Computed values

hybrid DFT (HSE06) run on Li2CrBr4 (C2/m), -0.8% (010) biaxial strain finished: lattice constant a = 7.885 Å, lattice constant b = 10.78 Å, lattice constant c = 3.937 Å, density = 3.833 g/cm³, mean distance to the nearest neighbour = 2.596 Å, shortest distance from Li to its first shell of neighbours = 2.699 Å